formula; system; theory; remark; lg of the substrate-to-substrate uptake rate ratio, Cu(111) divided by SiO2, T = 150 °C; lg of the substrate-to-substrate uptake rate ratio, Cu(111) divided by SiO2, T = 250 °C
Cu(111) (clean) vs. a-SiO2 (4.1 OH nm⁻²); "initial uptake of HfCl4 after the inhibitor 1,2,4-triazole (100 Pa; a layer with a one-molecule gap in each cell wherever it stays), at 10 Pa precursor"; transition-state theory on r²SCAN+rVV10 (no better than guessing on published processes); "this method missed its lab check on sticking probabilities; first steps on ideal surfaces, not a film's selectivity; one patch of a glass that a learned potential made; the slab has a lower form; this approach missed its lab check on selectivity; uptake on Cu(111) may be too high"; 0.0; 0.0